The (111) face of molybdenum nickel boride (Mo$_{2}$NiB$_{2}$) in P4/mbm, no. 127 (no spin) was studied in r2SCAN meta-GGA, where its surface energy per unit area equals 3.4 J m-2.
the (211) La$_{2}$Mn$_{4}$GeSiC$_{2}$ surface in Amm2, no. 38 was studied in r2SCAN meta-GGA, where its surface energy per unit area equals 1.2 J m-2.
Within r2SCAN meta-GGA, the (01$\bar{1}$2) CrMoO$_{3}$ surface in R3c, no. 161 (remark: may be polar) is found to have a surface energy per unit area of 1.5 J m-2.
Within DFT (PBEsol), the (113) Nb$_{2}$V$_{4}$InSn surface in P4/mmm, no. 123 is found to have a surface energy per unit area of 2.2 J m-2.
The (011) face of silver metasilicate (Ag$_{2}$SiO$_{3}$) in P2$_{1}$2$_{1}$2$_{1}$, no. 19 was studied in r2SCAN meta-GGA, where its surface energy per unit area equals 0.7 J m-2.
the (101) Mn$_{3}$PdGa$_{8}$ surface in P4/mmm, no. 123 was studied in r2SCAN meta-GGA, where its surface energy per unit area equals 1.1 J m-2.
The (101) face of tungsten disilicide (WSi$_{2}$) in Pnma, no. 62 was studied in r2SCAN meta-GGA, where its surface energy per unit area equals 2.5 J m-2.
Within r2SCAN meta-GGA, the (321) PtBe surface in P2$_{1}$3, no. 198 is found to have a surface energy per unit area of 1.9 J m-2.
the (210) ordered ZnSe$_{0.5}$S$_{0.5}$ surface in Pna2$_{1}$, no. 33 was studied in r2SCAN meta-GGA, where its surface energy per unit area equals 0.4 J m-2.
The (21-30) surface of LaHg2 in P63/mmc was studied in r2SCAN meta-GGA, where its surface energy per unit area equals 0.8 J m-2.
The (111) surface of Nb4BeSi in P4/mcc was studied in r2SCAN meta-GGA, where its surface energy per unit area equals 2.8 J m-2.
the (110) Li$_{3}$Be$_{2}$(PO$_{4}$)F$_{4}$ surface in I$\bar{4}$, no. 82 was studied in r2SCAN meta-GGA, where its surface energy per unit area equals 0.7 J m-2.
the (210) Co$_{3}$Si surface in I$\bar{4}$, no. 82 was studied in r2SCAN meta-GGA, where its surface energy per unit area equals 2.1 J m-2.
the (331) MoMn surface in Fd$\bar{3}$m, no. 227 was studied in r2SCAN meta-GGA, where its surface energy per unit area equals 2.7 J m-2.
Within r2SCAN+rVV10, the (20$\bar{1}$) Tl$_{4}$SnS$_{4}$ surface in C2/m, no. 12 is found to have a surface energy per unit area of 0.2 J m-2.
the (331) Na$_{2}$SrGe surface in Fm$\bar{3}$m, no. 225 was studied in r2SCAN meta-GGA (remark: perhaps lowered by a distortion), where its surface energy per unit area equals 0.3 J m-2.
the (201) Li$_{2}$Mn$_{2}$GaTe$_{5}$ surface in C2, no. 5 was studied in r2SCAN meta-GGA, where its surface energy per unit area equals 0.3 J m-2.
the (110) TcTe$_{2}$O$_{6}$ surface in I4cm, no. 108 was studied in r2SCAN meta-GGA (remark: may be polar), where its surface energy per unit area equals 0.8 J m-2.
The (122) surface of MnFe2B in Pnma was studied in DFT (PBEsol), where its surface energy per unit area equals 3.3 J m-2.
the (011) Ca$_{5}$P$_{3}$ surface in Pnma, no. 62 was studied in r2SCAN+rVV10, where its surface energy per unit area equals 0.8 J m-2.
the (100) CdZn$_{2}$TeSe$_{2}$ surface in Cmc2$_{1}$, no. 36 was studied in r2SCAN+rVV10, where its surface energy per unit area equals 0.4 J m-2.
The (010) surface of LiMnP in Pbam was studied in r2SCAN meta-GGA, where its surface energy per unit area equals 0.8 J m-2.
the (010) Cs$_{3}$MgInSn$_{3}$ surface in Pnma, no. 62 was studied in r2SCAN meta-GGA, where its surface energy per unit area equals 0.2 J m-2.
the (201) LiTa$_{3}$N$_{4}$ surface in Pmma, no. 51 was studied in r2SCAN meta-GGA, where its surface energy per unit area equals 2.1 J m-2.
Within r2SCAN meta-GGA, the (110) Co$_{3}$Si$_{5}$ surface in P$\bar{4}$n2, no. 118 is found to have a surface energy per unit area of 0.8 J m-2.
Within r2SCAN meta-GGA, the (101) YPtIn surface in Pnma, no. 62 is found to have a surface energy per unit area of 1.2 J m-2.
Within r2SCAN meta-GGA, the (010) surface of MgAl2O4 in Cmmm is found to have a surface energy per unit area of 0.9 J m-2. When MgAl2O4 (spinel, Fd-3m) is measured, the mean surface energy is 1.8 J/m² (surface enthalpy, average over faces, derived indirectly, oxide melt solution calorimetry).
The (011) surface of BaPd5Bi3 in Cmcm was studied in r2SCAN meta-GGA, where its surface energy per unit area equals 0.7 J m-2.
Within r2SCAN meta-GGA, the (11$\bar{2}$1) Sc$_{2}$Cr$_{3}$S$_{12}$ surface in P321, no. 150 (remark: perhaps lowered by a distortion) is found to have a surface energy per unit area of 0.4 J m-2.
the (010) Ti$_{3}$BC$_{2}$ surface in Cmcm, no. 63 was studied in r2SCAN meta-GGA, where its surface energy per unit area equals 2.2 J m-2.
The (10-14) surface of ζ-Ta4C3 in R-3m was studied in r2SCAN meta-GGA, where its surface energy per unit area equals 2.7 J m-2.
Within r2SCAN+U+rVV10, the (100) surface of Cs4MnCl6 in P4/mnc is found to have a surface energy per unit area of 0.2 J m-2.